Gd2ZnO4 [C2/m], neutral Gd vacancy (site 2 of 2), 28-atom cell, from the pure elements | MACE-MPA-0 (machine-learned potential) | E_form: 12.0 eV